{"compound": "monoclinic HfO2", "space_group": "P21/c", "system": "Nb on Hf's site next to Sc on Hf's site, in its lowest form at each charge", "method": "DD-r2SCAN", "remark": "the supercell may bias an open shell's anisotropy; not checked against measurements", "lowest of the three principal elastic dipole components, charge -1, Fermi level pinned to the VBM (positive = lattice dilation) [eV]": -4.0, "second-largest principal value of the elastic dipole tensor Pij at q = -1 with the Fermi level at the valence band edge (positive sign for expansion) [eV]": -1.3, "largest principal elastic dipole component, q = -1, Fermi level referenced to and set at the VBM (positive sign for lattice dilation) [eV]": 2.6}